Calculated properties

* O vacancy with added H near the amorphous HfO₂/amorphous Al₂O₃ interface, at a depth of 5.5 Å in amorphous HfO₂ from interface 1: HSE06 (remark: one site in one model; the passivant doesn't stay bonded at the defect; includes a wider rearrangement of the stack; an unsure charge correction; this method missed its lab check) ε(+3/+1) − E_VBM, a-HfO₂ 3.28 eV
* single oxygen vacancy flanked by 2 N that substitute for 2 O, near the interface of amorphous HfO₂ on amorphous SiO₂, at a depth of 1.2 Å in amorphous HfO₂ from interface 1: HSE06 (remark: one site in one model; a metastable level; involves a charge at which two N have bonded as N2 or its anion; the defect moves or rebonds away from this site; a nearby site is lower; a lower state of another sort isn't counted; includes a wider rearrangement of the stack; an unsure charge correction; this method missed its lab check) ε(+5/+4) − E_VBM, a-HfO₂ 2.55 eV
* N on O's site near the interface of amorphous HfO2 on amorphous In3GaZn2O8, 0.5 Å into the amorphous HfO2 from interface 1, at a site bonded to 2 Hf + 1 In + 1 Zn: HSE06 (remark: one site in one model; includes a wider rearrangement of the stack; not converged with the cell's size; this method missed its lab check) ε(+4/-1) − E_VBM, a-HfO₂ 1.82 eV, energy from the +4/-1 transition level up to the amorphous HfO₂ CBM 3.74 eV
* O vacancy in the vicinity of the a-In₂O₃/a-HfO₂ interface, interface 1, depth 0.6 Å into a-In₂O₃, CN(Hf) = 1, CN(In) = 2: HSE06 (remark: one site in one model; one charge is only metastable; the glass itself may hold the carrier; a lower state of another sort isn't counted; a lower structure may be missing; this method missed its lab check) ε(+2/0) − E_VBM, a-HfO₂ 2.65 eV, energy from the +2/0 transition level up to the amorphous HfO₂ CBM 2.91 eV